[rev-vdW-DF2] SiH2F2 adsorbed on Si-terminated ZrSi2(021) (axes c < a < b): minimum adsorbate–surface Si–Zr distance = 3.31 Å, minimum adsorbate–surface H–Zr distance = 2.10 Å, fluorine–silicon bond length in the adsorbate = 1.60 Å, maximum Si–H bond distance in the adsorbate = 1.52 Å